Simulation summary

Q: What does DFT-PBE give for Cl substituting for S in Cs4SnS4 (space group P-43m) (1 in 16)?
A: The substitution energy is -0.87 eV.